DFT results

crystal & case & theory & remark & log10 of the rate constant (s⁻¹) for reaction from the adsorbed state at 400 °C \\
\hline
OH-terminated α-cristobalite SiO2(101) with 4.9 OH nm⁻² as single silanols & reaction O-W(NtBu)2(NMe2)* + H2O → O-W(NtBu)(NHtBu)(NMe2)(OH)* (addition across a double bond; following O-H* + W(NtBu)2(NMe2)2 → O-W(NtBu)2(NMe2)* + HNMe2; the grafted W is bonded to one O of the surface), in-plane supercell area of 1.63 nm² & transition-state theory on rev-vdW-DF2//r2SCAN+rVV10 & not checked against measurements & 9.7 \\